DFT results

Task: estimate the PBEsol result for the (010) face of monoclinic PbS2Sn (C2/m) (8.2 Å film).
Answer: ionization potential (IP) 4.68 eV

Task: estimate the HISS result for the (010) face of orthorhombic Br3ClPdTl2 (Amm2) (20.2 Å film).
Answer: ionization potential (IP) 6.14 eV

Q: What does PBEsol give for the (001) face of monoclinic SrSeO3 (strontium selenite) (P21/m) (6.2 Å film)?
A: The ionization potential (IP) is 5.66 eV.

Q: What does r2SCAN give for the (001) surface of BaSnF6 (Fm-3m) (13.6 Å film)?
A: The ionization potential (IP) is 9.14 eV.

Q: What does PBEsol give for the (100) face of tetragonal K2NbO4Rb (I-42m) (8.9 Å film)?
A: The ionization potential (IP) is 5.14 eV.

Task: estimate the r2SCAN result for the (11-20) face of rhombohedral InPSZn (R3m) (4.0 Å film).
Answer: ionization potential (IP) 5.93 eV

Task: estimate the LDA result for a sheet of InSnSe3.
Answer: ionization potential (IP) 5.94 eV

Q: What does PBEsol give for the (101) surface of AgAlSe2 (P42/m) (12.9 Å film)?
A: The ionization potential (IP) is 5.88 eV.

Q: What does LDA give for the (010) face of monoclinic Mg3Se2Te (Cc) (13.0 Å film)?
A: The ionization potential (IP) is 6.10 eV.

Q: What does r2SCAN give for the (101) face of tetragonal At6Rb2Te (I4/m) (20.2 Å film)?
A: The ionization potential (IP) is 5.69 eV.

Task: estimate the r2SCAN result for the (100) face of orthorhombic ordered CdS0.2Te0.8 (Imm2) (6.7 Å film).
Answer: ionization potential (IP) 5.62 eV

Task: estimate the HSE03 result for the (001) surface of Lu2TiO5 (Cmcm) (5.1 Å film).
Answer: ionization potential (IP) 5.03 eV

Task: estimate the r2SCAN+D3(BJ) result for a 2D sheet of 1T-hafnium disulphide (3 layers).
Answer: ionization potential (IP) 6.68 eV

Task: estimate the PBEsol result for the (001) face of monoclinic Sb2Zn (P21/c) (8.6 Å film).
Answer: ionization potential (IP) 4.46 eV

Q: What does r2SCAN give for the (010) surface of SrMg2O3 (Immm) (6.2 Å film)?
A: The ionization potential (IP) is 4.12 eV.

Task: estimate the r2SCAN result for the (100) face of tetragonal AlAs2B (P-4m2) (12.8 Å film).
Answer: ionization potential (IP) 4.83 eV